Within HSE06, SrAuZn₂Sn [I4mm] is found to have a N(E) within ~0.2 eV of E_F of 0.284 states/eV per atom.